When Pb on Zn's site in wurtzite ZnO (P63mc) (neutral, 1e20 defects/cm³, averaged over directions) is calculated with r2SCAN + T-matrix and Boltzmann transport (remark: this method missed its lab check), the lattice thermal conductivity at 300 K (with only the defect's mass change) is 29.8 W/(m K) and the lattice thermal conductivity at 300 K (with only the defect's force-constant change) is 29.4 W/(m K).
When Cu on Ga's site in zinc-blende GaSb (F-43m) (charge -2, no free-carrier scattering, 1e20 defects/cm³) is calculated with PBEsol (partly with r2SCAN force constants) + T-matrix and Boltzmann transport (remark: the same calculation in r2SCAN missed its lab check on dopants that give free carriers; the defect's scattering is probably a little low; the host's gap nearly or wholly closes in this functional), the lattice thermal conductivity at 300 K (with only the defect's force-constant change) is 24.2 W/(m K).
When a vacancy on Te's site in ZnTe ([defect] = 1×10²⁰ cm⁻³, q = +2, ignoring scattering from mobile carriers) is calculated with HSE06 (partly with r2SCAN force constants) + T-matrix and Boltzmann transport (remark: the same calculation in r2SCAN missed its lab check on dopants that give free carriers; the defect's scattering is probably a little low; a lower structure may have been missed; this charge state may not be the stable one), the lattice thermal conductivity at 300 K (free paths limited by boundaries to 20 nm) is 1.90 W/(m K), the lattice thermal conductivity at 300 K (free paths limited by boundaries to 100 nm) is 3.11 W/(m K) and the lattice thermal conductivity at 300 K (free paths limited by boundaries to 1000 nm) is 4.79 W/(m K).
When interstitial Fe in α-Al2O3 (R-3c) (charge +3, 1 unpaired electron, no free-carrier scattering, averaged over directions) is calculated with r2SCAN + T-matrix and Boltzmann transport (remark: this method missed its lab check on dopants that give free carriers; the defect's scattering is probably a little low; leaves out scattering by the defect's spin or reorientation), the lattice thermal conductivity at 300 K (1e17 defects/cm³) is 39.5 W/(m K), the lattice thermal conductivity at 300 K (1e18 defects/cm³) is 39.3 W/(m K), the lattice thermal conductivity at 300 K (1e19 defects/cm³) is 37.7 W/(m K), the lattice thermal conductivity at 300 K (1e20 defects/cm³) is 28.5 W/(m K) and the lattice thermal conductivity at 300 K (1e21 defects/cm³) is 14.0 W/(m K).